First-principles data

wurtzite AlN [P63mc], Si on Al's site next to Ti on Al's site, charge +1, spin 1/2, about C1 symmetry, nucleus: Al with 4 N at 1.88 to 1.90 Å, 3.02 Å from the atom with the most spin | HSE06 hybrid DFT (remark: the isotropic part lacks core polarization) | a<sub>iso</sub>(²⁷Al): 14.8 MHz | axial part b of the aluminum-27 hyperfine interaction (A∥ = A<sub>iso</sub> + 2b): 0.75 MHz
corundum (aluminum oxide), pair made of hydrogen at an interstitial site and zirconium on the aluminum site, charge -1, spin 1/2, about C1 symmetry, nucleus: Al with 6 O at 1.83 to 1.98 Å, 3.66 Å from the atom with the most spin | HSE06 hybrid DFT (remark: the isotropic part lacks core polarization) | a<sub>iso</sub>(²⁷Al): 9.86 MHz | axial part b of the aluminum-27 hyperfine interaction (A∥ = A<sub>iso</sub> + 2b): 0.62 MHz